bixbyite In₂O₃, In vacancy defect, charge +1, spin 1, on the In site with 6 O at a mean 2.19 Å, about C1 symmetry, nucleus: In with 6 O at 2.07 to 2.29 Å, 2.29 Å from the atom with the most spin | DD-PBE0 on HSE06 geometries (remark: a lower, rearranged state exists; the state is in doubt; the sign means little, as η is near 1) | quadrupolar coupling constant C_Q of ¹¹⁵In 142 MHz